Simulation summary

| formula | space group | system | method | result |
|---|---|---|---|---|
| Ba₄W₃S₇ (barium tungsten sulfide) | Fm-3m | (100) surface | r²SCAN | ionisation energy 2.91 eV |
| orthorhombic Cu₂ZnSiS₄ | - | - | r²SCAN | net magnetic moment μ 0.00 Bohr magnetons per atom |